Formula & Space group & System & Theory & Conduction band minimum below the vacuum level [eV] \\
\hline
orthorhombic Cs2HgClBr3 & Immm, No. 71 & (100) surface, film thickness 13.6 Å & PBEsol+D3(BJ) & 4.15 \\